Q: What does optB88-vdW give for tetragonal TaNbC2 (space group P4/mmm, tetragonal)?
A: The bulk modulus is 311 GPa.

Q: What does SevenNet-l3i5 (machine-learned potential) give for Ba2SnMnO6 (space group P4/mmm) (remark: not the ground state)?
A: The bulk modulus is 128 GPa.